Computed values

## hydroxylated (101) face of α-cristobalite SiO$_2$ with 4.9 OH nm⁻² present as single silanols, band of the Si-O stretch of O bonded to two Si (mixed with the O-Si stretch of SiH3 bonded to O; one mode per cell) at the reacting site before the step O-SiH3* + H2O → O-SiH2(OH)* + H2 (earlier: SiH3(NiPr2) binds at O-H and loses NiPr2 as HNiPr2), simulation cell of 1.6 nm²
PBEsol results
d$_{avg}$ of the bonds involved in the stretching mode: 1.613 Å

## Si(001)-(2×1) surface covered with adsorbed chlorine, band of the Ge-Cl stretch of Cl bonded to Ge (one mode per cell) at the reacting site before the step SiCl2(g) + Cl* → SiCl3* (at a surface Ge atom next to Si), simulation cell of 2.4 nm²
PBEsol results
d$_{avg}$ of the bonds involved in the stretching mode: 2.167 Å